DFT results

Crystal & Symmetry & Theory & Refractive index at 589 nm for light polarized along a & Real part of the refractive index for E ∥ b at 589 nm & Refractive index at 589 nm for light polarized along c \\
\hline
CsTmCoS3 & Cmcm & r2SCAN+rVV10 shifted to the HSE06 gap & 2.42 & 2.13 & 2.50 \\